Simulation summary

| compound | system | method | remark | core-level Hf 4f7/2 binding-energy shift (relative to the substrate's own line) [eV] | initial-state part of the Hf 4f7/2 shift (relative to the substrate's own line) [eV] | final-state (screening) part of the Hf 4f7/2 shift (relative to the substrate's own line) [eV] |
|---|---|---|---|---|---|---|
| clean monoclinic HfO$_{2}$($\bar{1}$11) surface | surface Hf atom (bonded to 6 O, and to N of the adsorbate; 1.3 Å below the adsorbate-free surface's top heavy atom) beside intact adsorbed NMe3, at a coverage of 0.76/nm² | r2SCAN ΔSCF on r2SCAN+rVV10 geometries | its lab check passed, but had no case like this; less sure for a transition metal in a compound | 0.06 | 0.02 | 0.04 |